r2SCAN run on vanadium molybdenum oxide (V2Mo2O11) (space group Pmn21) finished: incompressibility = 85 GPa